1. cadmium indium selenide (I-42m), conduction-band electrons: r²SCAN + spin-orbit coupling Seebeck coefficient at 600 K (doping 1e+18 per cm³) -334 μV/K, Seebeck coefficient at 600 K (doping 1e+19 per cm³) -156 μV/K, Seebeck coefficient at 600 K (doping 1e+20 per cm³) -51 μV/K
2. LiBaZr$_2$F$_{11}$ (I4/m), p-type transport: r²SCAN + spin-orbit coupling (remark: The holes are so heavy that they may hop rather than move in bands, which the calculation assumes) Seebeck coefficient at 600 K (doping 1e+18 per cm³) 779 μV/K, Seebeck coefficient at 600 K (doping 1e+19 per cm³) 581 μV/K, Seebeck coefficient at 600 K (doping 1e+20 per cm³) 382 μV/K, Seebeck coefficient at 600 K (doping 1e+21 per cm³) 182 μV/K
3. Pb8Zn(BO3)6 (R-3), holes: HSE06 + spin-orbit coupling Seebeck coefficient at 600 K (doping 1e+18 per cm³) 722 μV/K, Seebeck coefficient at 600 K (doping 1e+19 per cm³) 524 μV/K, Seebeck coefficient at 600 K (doping 1e+20 per cm³) 327 μV/K, Seebeck coefficient at 600 K (doping 1e+21 per cm³) 142 μV/K
4. SrSc$_2$S$_4$ (Pnma), conduction-band electrons: HSE06 + spin-orbit coupling Seebeck coefficient at 600 K (doping 1e+18 per cm³) -535 μV/K, Seebeck coefficient at 600 K (doping 1e+19 per cm³) -339 μV/K, Seebeck coefficient at 600 K (doping 1e+20 per cm³) -156 μV/K, Seebeck coefficient at 600 K (doping 1e+21 per cm³) -56 μV/K